{"formula": "adsorbed CH3C(O)2CHCO on Rh(100)", "xc": "rev-vdW-DF2", "shortest bond from adsorbate O to surface Rh [Å]": 1.98, "shortest bond from adsorbate C to surface Rh [Å]": 2.00, "longest C-C bond length within the adsorbate [Å]": 1.53, "longest C-O bond length within the adsorbate [Å]": 1.49}